DFT results

* zinc blende ZnTe, Cl on the Te site, net spin 1 μB at charge 0 and 0 μB at charge -1: r2SCAN (remark: one charge is never the lowest (negative U); one vibration describes it poorly; from an extrapolated curve; such values missed their lab check) S (q = -1, from the q = 0 geometry) 73